DFT results

According to DFT (r2SCAN), a (101) slab of dihafnium silicide [I4/mcm] has a vacuum work function of 3.41 eV. According to r²SCAN+rVV10, Pt3Te2 [Cmcm] has a bulk modulus B of 130 GPa. According to hybrid DFT (HSE06), molybdenum trifluoride [R-3c] has a calculated electronic band gap of 4.03 eV. At the DFT (r2SCAN) level, Ba4BiS2 [Cmcm] (remark: the magnetic order is undecided) shows a net magnetic moment μ of 0.14 μB/atom.